Computed values

* In-Ga-O in the amorphous phase (In:Ga at. ratio 1:5), 60 Ga atoms, pristine, quenched model 7: r2SCAN (remark: not checked against measurements; a learned potential made the glass) mean initial-state ΔEB(Ga 1s) for the 26 sites with Ga–O coordination number 4 (zero at the mean of all Ga sites) 0.17 eV, mean initial-state ΔEB(Ga 1s) for the 29 sites with Ga–O coordination number 5 (zero at the mean of all Ga sites) -0.12 eV, mean initial-state ΔEB(Ga 1s) for the 5 sites with Ga–O coordination number 6 (zero at the mean of all Ga sites) -0.18 eV